Within GGA-PBEsol, Cu2GaBTe4 [I-4] (+1% uniaxial strain along [100], other dimensions held) (remark: without LO-TO splitting) is found to have a highest optical phonon frequency at Γ of 486 1/cm. monoclinic Ba4SiGeTe4Se4 [Pm, no. 6] was studied in MACE-MPA-0 (machine-learned potential) (remark: without LO-TO splitting), where its highest optical phonon frequency at Γ equals 398 1/cm. rhombohedral La2Co3Ge [R-3m, no. 166] (on the lattice of La2Rh3Ge) was studied in PET-OMat-S (machine-learned potential) (remark: without LO-TO splitting), where its highest optical phonon frequency at Γ equals 164 1/cm. Within r²SCAN, tetragonal YPdAgGe2 [I-4m2, no. 119] (remark: without LO-TO splitting) is found to have a highest optical phonon frequency at Γ of 277 1/cm. tetragonal MoCu2Ni [P4/mmm, no. 123] was studied in r²SCAN (remark: doubtful: a missing or small moment may come from starting with too little spin, or none; without LO-TO splitting), where its highest optical phonon frequency at Γ equals 238 1/cm. Within MACE-MPA-0 (machine-learned potential), trigonal HfNb3Si2C6 [P3m1, no. 156] (on the lattice of HfTi3Si2C6) (remark: without LO-TO splitting) is found to have a highest optical phonon frequency at Γ of 626 1/cm. Within r²SCAN, tetragonal SrFeCoSi2 [I-4m2, no. 119] (+2.25% biaxial strain in the (001) plane) (remark: without LO-TO splitting) is found to have a highest optical phonon frequency at Γ of 397 1/cm. Within PET-OMat-S (machine-learned potential), tetragonal Mn2CoZn [P4mm, no. 99] (-1.5% biaxial strain in the (100) plane) (remark: without LO-TO splitting) is found to have a highest optical phonon frequency at Γ of 246 1/cm. orthorhombic VCrB2 [Amm2, no. 38] (at 2.5 GPa) was studied in HSE12s (remark: without LO-TO splitting), where its highest optical phonon frequency at Γ equals 815 1/cm. Within r²SCAN, tetragonal BaCaMg [I4mm, no. 107] (+1% biaxial strain in the (110) plane) (remark: without LO-TO splitting) is found to have a highest optical phonon frequency at Γ of 182 1/cm. Within GGA-PBEsol, TiPtSi [F-43m] (remark: without LO-TO splitting) is found to have a highest optical phonon frequency at Γ of 295 1/cm. tetragonal MgCd2S3 [I-4m2, no. 119] was studied in r²SCAN (remark: without LO-TO splitting), where its highest optical phonon frequency at Γ equals 352 1/cm.